First-principles data

According to r2SCAN, tetragonal Nb₂Ni₉Cu (P4/mmm) has a distance between the nearest niobium and nickel atoms of 2.49 Å, a distance between the nearest nickel and copper atoms of 2.49 Å and a closest Ni–Ni contact distance of 2.49 Å.